ScAl2N3 (space group I-4m2), at 10 GPa / DD-r2SCANH / calculated bandgap: 4.16 eV
strontium scandium silver telluride SrScAgTe₃ (space group Cmcm, #63) / r2SCANh / calculated bandgap: 1.22 eV
Ba₂Rh₄Ga₂AsP (space group Amm2, #38) / BLYP / calculated bandgap: 0.00 eV
open-framework silicon (Si24), +1.12% shear strain between [010] and [001] / RS-DDH / calculated bandgap: 0.93 eV [measured: unstrained Si (Si24, Cmcm): band gap = 1.35 eV (quasi-direct)]